First-principles data

With WC, we obtain for InMo in P4/nmm (remark: doubtful) an avg. Fermi velocity vF of 4.930 10⁵ m/s.
Calculations on Fe2 Ga2 O5 in P3̄m1 with PBEsol+SOC yield a net magnetization of 0.91 μB per atom.
Calculations on Al1 Co1 Ta1 in P6̄2m with PBEsol yield an average volume per atom of 13.9 Å³/atom.
Calculations on As1 La1 Pd2 Sb1 in P4/nmm with PET-OMat-S (machine-learned potential) yield a formation energy per atom of -0.93 eV atom⁻¹.
With HSE06+D3(BJ), we obtain for C20H20F6O4PS12 in P-1 (+0.75% uniaxial strain along [010]) a DOS near EF (about ±0.4 eV) of 0.059 states/eV per atom.
With PBEsol, we obtain for TaCu in R-3m an average volume per atom of 15.1 Å³/atom.
With HSE06, we obtain for Cu1 Sr1 in R3̄m (biaxially strained by +1.5% in the (0001) plane) a computed bandgap energy of 0.00 eV.
Calculations on Al1 Au2 Li1 in Fm3̄m with TM yield a DOS near EF (about ±0.2 eV) of 0.248 states/eV per atom and an avg. Fermi velocity vF of 12.81 10⁵ m/s.